First-principles data

crystal	space group	system	theory	result
Al2O4Sr	Fd-3m	-	BLYP	hole effective mass (harmonic mean over directions) 2.056 m0
O4TeZn	P2/c	at 4 GPa	r2SCAN meta-GGA	lowest zone-center optical phonon frequency (negative if imaginary) 127.3 cm⁻¹